Calculated properties

Crystal	Space group	System	Method	Remark	Result	experiment
C6 Ge5 Sn1	Cm	-	WC	-	calculated E_gap 1.31 eV	-
Ni1 Si4 Ti3	Pm	-	DFT-r2SCAN	-	formation energy -0.54 eV/atom	-
ordered NiGe0.5Si0.5 (100) surface	Pmn21	6.7 Å slab	DFT-PBE	doubtful: it includes the strain energy of another functional's geometry	surface formation energy 1.61 J/m2	-
rhodium triantimonide (110) surface	Im-3	9.8 Å slab	DFT-r2SCAN	-	mean nearest-neighbour (NN) spacing 2.577 angstrom; slab thickness between the outermost nuclei 8.813 angstrom; shortest nearest-neighbor distance 2.486 angstrom	-
α-cristobalite SiO2	P41212	neutral Cu interstitial, 24-atom cell	DFT-r2SCAN	-	M_tot per cell 1 μ_B; largest single-site spin moment (m_max) 0.305 μ_B	-
ordered Na0.625Li0.375F	I4/mmm	-	DFT-PBEsol	-	volume 10.9 A^3/atom	-
Ba1 Ca1 Hf2 O6	I-42m	-	DFT (LDA)	-	volume 13.2 A^3/atom	-
Co1 Pt1 Si2 (010) surface	Pmc21	11.8 Å slab	DFT-PBEsol	-	near-Fermi-level density of states (DOS, window half-width ≈ 0.2 eV) 0.308 states/eV per atom	-
ordered Hf0.2Ti0.8N	Immm	-	DFT-PBEsol	-	formation energy -1.94 eV/atom	-
Ag1 Al1 Cu1 (100) surface	I4mm	4.7 Å slab	EAM (force field)	-	surface formation energy 1.27 J/m2	-
ordered In0.5Ga0.5Sb	P3m1	-	PET-OMAD-S (machine-learned potential)	-	volume 31.5 A^3/atom	-
maslovite (PtBiTe)	-	(001) slab, 10.2 Å slab	DFT-PBE	-	calculated E_gap 0.00 eV	bulk PtBiTe (pyrite type): band gap = 0 eV (a metal, no gap)
As1 In4 P1 Sb2	Pm	-	PET-OMAD-S (machine-learned potential)	-	excess enthalpy over a mechanical mixture of P3m1 In2AsSb and P3m1 In2PSb -0.397 meV/atom	-
cadmium metagermanate (11-20) surface	R-3c	10.6 Å slab	PET-OMAD-S (machine-learned potential)	doubtful: the cells may differ in a second way, such as a distortion that only some of them made, so their differences needn't come from the stated change	surface formation energy 0.90 J/m2	-
nickel monoboride	-	thin (001)-oriented layer, roughly 9 Å in thickness, outermost B sites occupied by P	DFT-PBEsol	-	near-Fermi-level density of states (DOS, window half-width ≈ 0.2 eV) 0.315 states/eV per atom	-
Al1 B3 P4	C2/m	-	DFT-r2SCAN	-	near-Fermi-level density of states (DOS, window half-width ≈ 0.4 eV) 0.065 states/eV per atom	-